Computed values

## aqueous half-reaction [WO3F(OH)]²⁻ + H2O + e⁻ ⇌ [WO2F(OH)3]³⁻
ωB97M-V/SMD//B3LYP-D4 with no outer waters and a literature proton hydration energy results
remark: this method missed its lab check; the method's mean absolute error on like measurements is 0.49 V
standard reduction potential on the SHE scale: -2.19 V

## aqueous half-reaction [TiOCl3(OH)]²⁻ + H2O + H⁺ + e⁻ ⇌ [TiCl3(OH)2(H2O)]²⁻
ωB97M-V/SMD//B3LYP-D4 with 12 explicit outer waters results
remark: the method's mean absolute error on like measurements is 0.19 V
standard reduction potential on the SHE scale: 0.26 V

## half-cell reaction [Cu(H₂PO₂)(H₂O)₅]⁺(aq) + e⁻ ⇌ [Cu(H₂PO₂)(H₂O)₂](aq) + 3 H₂O in water, ligand, in any protonation state: hypophosphite
ωB97M-V/C-PCM//B3LYP-D4 with no outer waters and a literature proton hydration energy results
remark: the same calculation in ωB97M-V/SMD missed its lab check
standard reduction potential on the SHE scale: 0.65 V

## 1e⁻/1H⁺ reduction of [TiOCl(H₂O)₄]⁺(aq) to [TiCl(OH)(H₂O)₄]⁺(aq)
ωB97M-V/SMD//B3LYP-D4 with 12 explicit outer waters results
remark: the method's mean absolute error on like measurements is 0.19 V
standard reduction potential on the SHE scale: 0.23 V